formula & system & functional & formation energy [eV] \\
\hline
F$_{8}$MgO$_{2}$V$_{2}$ & neutral F-site vacancy (site 2 of 3) in a sheet, relative to the pure elements, supercell of 26 atoms & DFT-PBEsol & 3.70 \\